According to LDA (VWN), LiTiRhPb (F-43m) (remark: doubtful) has a hole mass (harmonic mean over directions) of 0.963 m_e. At the PBEsol level, trigonal ordered Sc0.25Ga0.25Al0.5N (P3m1, trigonal) shows a hole mass (harmonic mean over directions) of 0.837 m_e, a shear modulus (Hill average) of 79.07 GPa, a Young's modulus (Hill average) of 206.8 GPa, an elastic constant C11 of 310.4 GPa and an elastic constant C12 of 119.5 GPa. At the PBEsol level, rhombohedral Ba2MgAlBO6 (R3m, rhombohedral) shows a hole mass (harmonic mean over directions) of 1.192 m_e and a highest zone-centre vibration of the computed cell of 1150 cm⁻¹. At the r²SCAN+D3(BJ)-ATM level, monoclinic La4N2O3 (C2/m, monoclinic) (remark: doubtful) shows a hole mass (harmonic mean over directions) of 1.360 m_e. According to PBEsol, trigonal Na2ThSb2 (P-3m1, trigonal) (remark: doubtful) has a hole mass (harmonic mean over directions) of 0.360 m_e. According to mTASK, monoclinic ordered Mg0.6Hg0.4Se0.6Te0.4 (Cm, monoclinic) has a hole mass (harmonic mean over directions) of 0.442 m_e. According to r2SCAN, Pb4Se2TeS (Cm) (remark: doubtful) has a hole mass (harmonic mean over directions) of 0.152 m_e. According to TASK, monoclinic LuBS3 (C2/m, monoclinic) has a hole mass (harmonic mean over directions) of 0.770 m_e. According to r²SCAN+D3(BJ), rhombohedral Y6MoO12 (R-3, rhombohedral) has a hole mass (harmonic mean over directions) of 2.179 m_e. According to r2SCAN, tetragonal ordered Rb2Se0.5Te0.5 (P4/mmm, tetragonal) (remark: doubtful) has a hole mass (harmonic mean over directions) of 2.740 m_e. At the r²SCAN+rVV10 level, Mo3Se3S2Te (P1) shows a hole mass (harmonic mean over directions) of 0.516 m_e. According to r2SCAN, tetragonal Ga7PAs6 (I-4m2, tetragonal) has a hole mass (harmonic mean over directions) of 0.136 m_e.